Simulation summary

CrMn6SnN2 [P4/mmm]; r²SCAN; unscreened plasma energy of free electrons: 2.95 eV; lowest plasmon: 14.63 eV; sunlight absorbed by an opaque piece: 47 %; daylight through a 10 nm film: 27 %; mean interband ε2 from 800 to 2500 nm: 30